Within GGA-PBEsol, TiPb₂O₄ (#139) is found to have a lowest zone-centre optic mode frequency (negative when imaginary) of -110.9 cm⁻¹ and a relative permittivity ε_r (electronic contribution, averaged over directions) of 8.601. Within GGA-PBE, NaAu (Fd-3m) (on the lattice of NaIn) is found to have a lowest zone-centre optic mode frequency (negative when imaginary) of -28.10 cm⁻¹. BaHBr (#129) was studied in GGA-PBE, where its lowest zone-centre optic mode frequency (negative when imaginary) equals 68.04 cm⁻¹, its relative permittivity ε_r (electronic contribution, averaged over directions) equals 3.899, its zero-frequency electronic refractive index (directional average) equals 1.975 and its linear birefringence (e-ray index minus o-ray index) equals -0.010. Hf₂LaKO₆ (#123) (at 6 GPa) was studied in GGA-PBEsol, where its lowest zone-centre optic mode frequency (negative when imaginary) equals -28.02 cm⁻¹. Within PET-OMAD-S+D3(BJ) (machine-learned potential), ordered W₀.₅Mo₀.₅S₂ (#187) (uniaxial strain ∥ [112̄0]: -2%) is found to have a lowest zone-centre optic mode frequency (negative when imaginary) of 35.16 cm⁻¹. Within GGA-PBEsol, Na₆SbBi (#187) (under uniaxial strain of +2% in the [0001] direction, other dimensions fixed) is found to have a lowest zone-centre optic mode frequency (negative when imaginary) of 39.73 cm⁻¹. graphite (C) (P63/mmc) (+3% biaxial strain in the (0001) plane) was studied in vdW-DF (remark: doubtful), where its lowest zone-centre optic mode frequency (negative when imaginary) equals 25.11 cm⁻¹. Ruddlesden-Popper Sr2SnO4 (I4/mmm) (+2.4% biaxial strain in the (100) plane, other dimensions held) was studied in GGA-PBEsol, where its lowest zone-centre optic mode frequency (negative when imaginary) equals 57.63 cm⁻¹. Within r²SCAN, Zr₂N₂O (#11) (under biaxial strain of +3% in the (001) plane) is found to have a lowest zone-centre optic mode frequency (negative when imaginary) of -43.76 cm⁻¹. CaF2-type CoSi₂ (under uniaxial strain of -3% in the [111] direction, other dimensions fixed) was studied in PET-MAD-S 1.6 (machine-learned potential), where its lowest zone-centre optic mode frequency (negative when imaginary) equals 319.1 cm⁻¹. In2AsP (P21/m) was studied in PET-MAD-S 1.6 (machine-learned potential), where its lowest zone-centre optic mode frequency (negative when imaginary) equals 40.24 cm⁻¹. GeHf2N4 (I-42d) was studied in PET-MAD-S 1.6 (machine-learned potential), where its lowest zone-centre optic mode frequency (negative when imaginary) equals 88.72 cm⁻¹. Within GGA-PBE, Pd₃Ti (#221) (in the unit cell of TiRh₃) is found to have a lowest zone-centre optic mode frequency (negative when imaginary) of 150.7 cm⁻¹. Within LDA, L10 CuAu (under biaxial strain of -1% in the (001) plane) is found to have a lowest zone-centre optic mode frequency (negative when imaginary) of 143.2 cm⁻¹. Within EAM (force field), PdNi₃ (#164) is found to have a lowest zone-centre optic mode frequency (negative when imaginary) of 20.40 cm⁻¹. Within PET-OMat-S (machine-learned potential), Au2Ge2S5 (P-3m1) is found to have a lowest zone-centre optic mode frequency (negative when imaginary) of -113.7 cm⁻¹. Within r²SCAN, YB₆ (#221) is found to have a lowest zone-centre optic mode frequency (negative when imaginary) of 118.0 cm⁻¹. Within GGA-PBE, ordered Ga₀.₅Al₀.₅As₀.₅Sb₀.₅ (#156) ((0001)-plane biaxial strain: +1.6%, cell clamped out of plane) is found to have a lowest zone-centre optic mode frequency (negative when imaginary) of 54.65 cm⁻¹. A 2D form of ZrS₂ was studied in GGA-PBEsol, where its lowest zone-centre optic mode frequency (negative when imaginary) equals 159.9 cm⁻¹. Within GGA-PBEsol, InAlMgO4 (R3m) is found to have a lowest zone-centre optic mode frequency (negative when imaginary) of 117.4 cm⁻¹, a relative permittivity ε_r (electronic contribution, averaged over directions) of 3.642, a zero-frequency electronic refractive index (directional average) of 1.908 and a linear birefringence (e-ray index minus o-ray index) of -0.090. Within SevenNet-l3i5 (machine-learned potential), C15 Pd₂Ca (#227) is found to have a lowest zone-centre optic mode frequency (negative when imaginary) of 60.35 cm⁻¹. Within GFN1-xTB (tight binding), Sn4ZrGe3 (P3m1) is found to have a lowest zone-centre optic mode frequency (negative when imaginary) of -43.28 cm⁻¹. Within SevenNet-l3i5 (machine-learned potential), Sn₂Mn₃V₃ (#38) is found to have a lowest zone-centre optic mode frequency (negative when imaginary) of 80.63 cm⁻¹. Within PBE+D3(BJ)-ATM, AlPO₄ (#82) is found to have a lowest zone-centre optic mode frequency (negative when imaginary) of 134.4 cm⁻¹.